With GGA-PBEsol, we obtain for Nb2Ag (space group I4/mmm) a cell volume per atom of 17.2 Å^3/atom.
With r²SCAN, we obtain for LaRuRh2B (space group P4/mmm) (on the lattice of ScRuRh2B) a density of states within about 0.2 eV of the Fermi energy of 0.585 states/eV per atom, an orientationally averaged unscreened plasma frequency of 5.145 eV, an in-plane Drude plasma frequency of 4.885 eV, a c-axis unscreened plasma energy of 5.629 eV, a directionally averaged resistivity–mean free path product of 10.11 10⁻¹⁶ Ω m² and a ρλ perpendicular to the c-axis of 11.31 10⁻¹⁶ Ω m².
With RPA@r2SCAN, we obtain for Cr4Ir3Rh (space group I4/mmm) a formation energy from the elements of -0.21 eV atom⁻¹.
With HSE, we obtain for triclinic Cr8MgGa (space group P-1, triclinic) a density of states within about 0.4 eV of the Fermi energy of 0.469 states/eV per atom, a Voigt–Reuss–Hill shear modulus of 100.7 GPa, a polycrystalline Young's modulus (Hill) of 261.7 GPa, an ω_max(Γ) of the simulation cell of 415.4 1/cm, a Poisson's ratio from the Hill-averaged bulk and shear moduli of 0.300 and a polycrystalline P-wave velocity of 7.045 km/s.
With SOGGA11, we obtain for CuPdAs (space group P4/nmm) a cell volume per atom of 15.5 Å^3/atom.
Calculations on trigonal Nb3SnS7Se (space group P3m1, trigonal) with BEEF-vdW yield a formation energy from the elements of -0.80 eV atom⁻¹.
Calculations on tetragonal RhPdZnGe (space group P4mm, tetragonal) with r2SCAN+D3(BJ)-ATM yield a computed E_g of 0.00 eV.
With DFT-LDA, we obtain for Eu4AgAs (space group Cmmm) a spin polarisation near the Fermi level of 52.30 % and a largest local spin magnetic moment μ_spin of 6.838 Bohr magnetons.